near-interface V_Al in a pseudomorphic Al0.5Ga0.5N/GaN(0001) heterostructure, interface 2: N-polar GaN(000-1) in contact with Al0.5Ga0.5N, site 6.0 Å into Al0.5Ga0.5N with 4 N neighbours by HSE06 hybrid DFT (remark: one site in one model; a metastable level; the defect moves or rebonds away from this site; a broken-symmetry spin state; this method missed its lab check; includes rebonding) => ET,vert(+2→+1) − EV(GaN) 2.61 eV, Franck-Condon relaxation energy in charge state +1 after the vertical transition from +2 1.98 eV, mass-weighted distortion ΔQ (+2/+1) 10.8 amu^½ Å